First-principles data

When the reaction O-H* + Mo(NMe2)4 → O-Mo(NMe2)3* + HNMe2 (first ligand exchange) on α-cristobalite SiO2(101) with 4.9 single silanols per nm² (1.63 nm² cell) is calculated with r2SCAN+rVV10, the change in the pre-reaction adsorption energy on including ZPE is -0.01 eV.

When the reaction GeH2(g) → GeH2* (addition to dangling bonds; the Ge atom bridges the two sites) at neighbouring atoms of two dimers in one row (bare Si and bare Si) on 2×1-reconstructed clean Si(001) (2.36 nm² cell) is calculated with r2SCAN+rVV10 (remark: one of the step's bonds has already formed), the change in the pre-reaction adsorption energy on including ZPE is 0.14 eV.